DFT results

DFT-LDA gives In-doped wurtzite GaN with In on 16.7% of cation sites (Ga40In8N48 SQS (one configuration), (0001) film strained biaxially by +2%, homogeneous +P to -P or reverse switching through the layered hexagonal structure) (remark: the same calculation in r2SCAN+rVV10 missed its lab check; real films switch at far lower fields) an intrinsic coercive field from the path's steepest slope (forward) of 36.9 MV/cm and an intrinsic coercive field from the path's steepest slope (backward) of 37.0 MV/cm.

RPBE//r2SCAN+rVV10 predicts that the etch step *TaF + *F → TaF2(g) (the Ta is an adatom, and takes F from the terrace) on Ta(110) with 0.8 F/nm² on the terrace (1.23 nm² surface cell) (remark: not checked against measurements; the open-shell product is less sure) has a desorption energy of the gaseous product of 4.14 eV.

hybrid DFT (HSE06) gives Ni_Ba in rhombohedral barium metatitanate (remark: less sure for a partly filled d or f shell; a charge may not be stable; the carriers may be the host's own; the host's gap is unsure; this method missed its lab check) a transition level above valence band (-1/-2) of 3.88 eV and a transition level below conduction band (-1/-2) of 0.28 eV.

r2SCAN+rVV10 predicts that a rearranged form of fluorinated α-Al2O3(1-102), with terminal F and bridging F, after replacing 3.3 O per nm² by 2 F each (1.22 nm² surface cell) (remark: a rebuilt layer, which a real surface needn't reach) has a mean Bader charge before the modification (surface Al bonded to 1 F of the added atoms) of 2.61 e, a mean Bader charge after the modification (surface Al bonded to 1 F of the added atoms) of 2.62 e, a mean length of the intact back bonds to F, O before the modification (surface Al bonded to 1 F of the added atoms) of 1.819 Å and a mean length of the intact back bonds to F, O after the modification (surface Al bonded to 1 F of the added atoms) of 1.857 Å.

HSE06 ΔSCF on r2SCAN+rVV10 geometries predicts that a surface F atom (bonded to 2 Hf; 0.2 Å below the adsorbate-free surface's top heavy atom; one of 3 alike) beside intact adsorbed SiH(NMe2)3 on fluorinated monoclinic HfO2(-111), with 18.3 F per nm² (coverage 0.76 per nm²) (remark: its lab check passed, but had no case like this; the surface is metastable, as it has a lower form; a bond of the surface opens) has a core-level F 1s binding energy (from the vacuum level of the adsorbate-free surface, calibrated to one measured line) of 692.87 eV.

HSE06 on r2SCAN geometries predicts that an O atom (bonded to 2 In and 1 Zn; 2.82 Å from the defect) at interstitial H (charge -1; as H on metal; nearest metals Zn at 1.7 Å, In at 2.0 Å, Zn at 2.5 Å, In at 3.1 Å and In at 3.3 Å) in amorphous ternary oxide containing indium and zinc in a mole ratio of 2 to 1 (remark: such values missed their lab check; a learned potential made the glass; usually not the lowest form at this charge; includes a lasting rearrangement of the glass) has a quadrupole coupling C_Q of ¹⁷O of 5.54 MHz.

hybrid DFT (HSE06) gives the Ga_Mg-H_i complex in magnesium monoxide (ground-state structure at each charge state q) (remark: not checked against measurements) a relaxation volume (charge 0) of 11.8 Å³, a slope of the formation energy with tensile biaxial strain in the (001) plane (charge 0) of -167 meV/%, a slope of the formation energy with tensile strain under uniaxial stress along [110] (charge 0, minimum over orientations) of -103 meV/% and a slope of the formation energy with tensile strain under uniaxial stress along [110] (charge 0, maximum over orientations) of -57 meV/%.

r2SCAN with HSE06 band edges predicts that Pd_i in tausonite (strontium titanium trioxide) (remark: a lower state may be missing; a further charge may be stable) has a highest stable charge of 2 e and a lowest stable charge of 0.00 e.

DFT-LDA gives 2D Ge2STe (SnS prototype), top Ge+S, bottom Ge+Te (structure relaxed starting from a polar configuration) (remark: not checked against measurements; another form is lower than the polar one) a valence band maximum relative to the vacuum above of -4.431 eV and a conduction band minimum relative to the vacuum above of -3.788 eV.

DD-RSH-CAM gives Re_Hf in hafnium zirconate in Cmmm, no. 65 a distance from the Re atom to its nearest neighbour, O (charge +3) of 1.85 Å, a displacement of the Re atom from the lattice site (charge +3) of 0.00 Å, a distance from the Re atom to its nearest neighbour, O (charge +2) of 1.87 Å, a displacement of the Re atom from the lattice site (charge +2) of 0.00 Å, a distance from the Re atom to its nearest neighbour, O (charge +1) of 1.95 Å and a displacement of the Re atom from the lattice site (charge +1) of 0.00 Å.

transition-state theory on rev-vdW-DF2//r2SCAN+rVV10 predicts that the etch step (*NH)3SiF + HF(g) + HF(g) → (*NH)2SiF2 + *NH2 + HF(g) (HF breaking the Si-N back bond, with a second HF as the proton's relay; NH in place of three of the site's O neighbours) on α-cristobalite SiO2(101) with 4.9 Q3 silanols per nm² (1.63 nm² surface cell) (remark: r2SCAN+rVV10 missed its lab check on barriers; a higher saddle may lie on the way; the products lie above the transition state; the saddle covers only a later part of the step; this method's largest rise lies between other states) has a log10 of the rate constant of crossing the barrier in s⁻¹ (from the adsorbed state, 25 °C) of 4.5, a log10 of the rate constant of crossing the barrier in s⁻¹ (from the adsorbed state, 250 °C) of 7.9 and a log10 of the rate constant of crossing the barrier in s⁻¹ (from the adsorbed state, 600 °C) of 9.7.

scalar-relativistic r2SCAN predicts that a neutral Lu atom interacting with a second neutral Lu atom in vacuum (lowest state found, classical two-body scattering using the repulsive portion of V(R), COM collision energy) (remark: not checked against measurements) has a momentum-transfer cross section (at 100 eV) of 5.03 Å², a momentum-transfer cross section (at 300 eV) of 3.36 Å², a momentum-transfer cross section (at 1000 eV) of 2.05 Å² and a momentum-transfer cross section (at 3000 eV) of 1.22 Å².

hybrid DFT (HSE06) predicts that interstitial H near the Al2O3/As-terminated GaAs(001) interface (8.8 Å into the GaAs from interface 1, the upper As-terminated (001) face of GaAs against Al2O3, bonded to 1 As + 1 Ga at charge +1, bonded to 1 Ga at charge -1) (remark: one site in one model; a metastable level; this method missed its lab check) has a transition level above valence band of amorphous Al2O3 (0/-1) of 4.26 eV and a transition level below conduction band of amorphous Al2O3 (0/-1) of 1.18 eV.

r2SCAN on HSE06 geometries gives Zr on Y's site in cubic Y2O3 in Ia-3 (charge 0, spin 1/2, on the Y site with 6 O at a mean 2.28 Å, about C3 symmetry, nucleus: O with 4 Y at 2.24 to 2.31 Å, 4.09 Å from the atom with the most spin, mean of 3 alike) a quadrupole coupling eQVzz/h of ¹⁷O of -0.86 MHz and a net spin on the atom (in its Voronoi cell) of 0.036 electrons.

DD-r2SCAN gives Be_i in zinc-blende ZnS (lowest-energy state along the hop path) (remark: not checked against measurements) an isotropic principal value of the elastic dipole (positive if it expands the crystal) (charge +2, Fermi level at the valence band top) of 8.8 eV.

optB88-vdW//rev-vdW-DF2 predicts that Al(C2H5)3 adsorbed on Al/Rh-terminated RhAl(110) precovered with 9.9 F per nm² (1.01 nm² cell) (remark: the same calculation in rev-vdW-DF2 missed its lab check on clean surfaces; the surface itself rearranges; the layer rearranges into a lower form than its reference; it may split as it lands; the layer has a lower arrangement that the search missed; the search may have missed a lower arrangement of the layer; may include a further rebuilding of the surface; it binds differently on the clean surface) has a change in adsorption energy from the clean surface (positive if weaker) of -0.70 eV.